Simulation summary

| Formula | Symmetry | System | Theory | Result |
|---|---|---|---|---|
| SnPb2TeO4Br2 | Amm2 | -1.2% biaxial strain in the (100) plane | PET-OMat-S (machine-learned potential) | E(ε) − E(0) 1.643 meV/atom; mean in-plane stress (negative in compression) -1.078 GPa |
| orthorhombic Nb₁₁Ta | Immm, no. 71 | (010) plane strained biaxially by +1%, remaining dimensions unchanged | PBEsol | DOS near EF (about ±0.4 eV) 1.441 states/eV per atom; E(ε) − E(0) 3.668 meV/atom; mean in-plane stress (negative in compression) 3.802 GPa |
| orthorhombic Ca₂O₄Sn | Pbam, no. 55 | - | PBEsol | CBM effective mass 0.37 m_e |
| monoclinic Nb₂NiPt | P2/m, no. 10 | (001) biaxial strain, ε = +1.5% | PBEsol | DOS near EF (about ±0.2 eV) 0.969 states/eV per atom; E(ε) − E(0) 7.547 meV/atom; mean in-plane stress (negative in compression) 5.552 GPa |